First-principles data

With PET-MAD-S 1.6 (machine-learned potential), we obtain for tetragonal SrLi2SiS4 (I-42m, tetragonal) a lowest optical phonon at the zone centre (negative if imaginary) of 111.7 cm⁻¹.